| Crystal | System | Functional | Remark | Binding energy (positive if bound) relative to 3 separate atoms of interstitial H 5.5 Å into the Si (Fermi level at the VBM of Si) [eV] | Binding energy (positive if bound) relative to 3 separate atoms of interstitial H 5.5 Å into the Si (Fermi level at mid-gap of Si) [eV] |
|---|---|---|---|---|---|
| a Si vacancy with added 3 H near the interface of Si4O5N2 on Si(001) | 3.4 Å into the Si from interface 1 | r2SCAN | one site in one model; a nearby site is lower; a lower state of another sort isn't counted; a broken-symmetry spin state; not checked against measurements | 5.31 | 6.44 |